First-principles data

At the r²SCAN level, Au2BiScO4 (gold bismuth scandium oxide) (P-3m1) (+1.5% equibiaxial strain in (0001), other strain components zero) shows an E(ε) − E(0) of 4.191 meV/atom and an average in-plane stress (σ_xx + σ_yy)/2 (tensile > 0) of 3.072 GPa.